RbHgF2Br (P21/m), (010) surface, 4.8 Å film by r2SCAN → surface formation energy 0.16 J/m^2
ordered W0.6Mo0.4S2, neutral vacancy on the S sublattice (VS) (site 4 of 5) in a sheet, 30-atom cell, from the pure elements by r2SCAN+rVV10 → defect formation energy 3.32 eV
HfZr2S3Te3 (P1, No. 1), free-standing 2D crystal, 1 layer by HSE06+D3(BJ) → calculated direct band gap 0.580 eV
intermetallic NiBi3 (Pnma, No. 62), (010) slab, 8.2 Å film by PBEsol → surface formation energy 0.62 J/m^2
Ba3Ti2InO9 (P-3m1), neutral B interstitial, 30-atom cell by PBEsol → average DOS within approximately ±0.4 eV of the Fermi level 0.120 states/eV per atom, spin polarisation of the electronic states near the Fermi level 14.78 %, net spin magnetisation per cell 0.996 Bohr magnetons, largest single-site spin moment (m_max) 0.397 Bohr magnetons
Rh2Sn (Pnma), (110) surface, 10.0 Å film by r2SCAN → average nearest-neighbor distance 2.633 Å, slab thickness between the outermost nuclei 9.042 Å, shortest interatomic distance d_min 2.569 Å
NaSr3Sb2H (Immm, No. 71) by PBEsol → Debye temperature from elastic wave velocities 259.4 K
intermetallic VFeGa (I4mm, No. 107) by r2SCAN → volume 12.2 Å3/atom
intermetallic TiPtCuAl (F-43m, No. 216), (110) slab, 4.3 Å film by PBEsol → average DOS within approximately ±0.2 eV of the Fermi level 0.875 states/eV per atom
intermetallic ZrIr2Cu (P4/mmm, No. 123) by HISS → average DOS within approximately ±0.4 eV of the Fermi level 0.548 states/eV per atom
MgYRh (Pnma) by r2SCAN+SOC → average DOS within approximately ±0.4 eV of the Fermi level 0.502 states/eV per atom
lutetium tantalum niobium oxide Lu2TaNbO8 (P2, No. 3) by r2SCAN → a-axis lattice constant 5.055 Å, cell length b 5.385 Å, lattice parameter c 5.239 Å